Compound; Symmetry; System; Theory; Result
InGaAl₂N₄ (indium gallium aluminum nitride); Cm, No. 8; under biaxial strain of +1% in the (001) plane; PBEsol+D3; calculated band gap 1.7 eV
Al₃PAs₂; Imm2, No. 44; +1% strain applied along the [010] axis; LDA; "hole mass (harmonic mean over directions) 0.272 m_e; energy relative to the unstrained cell 0.783 meV/atom; uniaxial stress, positive in tension 1.161 GPa"